Computed values

## first TS in the Si-N bond-breaking reaction of OH⁻(aq) with the SiCN model cluster Si(OH)₃-N(CH₃)SiH₃, 3 further explicit waters, etchant at 1 mol/L, associative path; at this point: Si-O forms
ωB97M-V/SMD//B3LYP-D4 results
Si-N WBO (bond to leaving group): 0.68
IAO charge on the central Si atom: 1.83 e
IAO charge on the leaving N: -1.03 e
Wiberg bond index of the forming Si–O bond: 0.23

## layer of O atoms adsorbed on the Pd(111) surface, θ_O = 5.0 atoms/nm²
rev-vdW-DF2 results
remark: this method missed its lab check on pure metals
⟨E_ads⟩ per O, reference H₂O(g) − H₂(g), negative if exothermic: 1.01 eV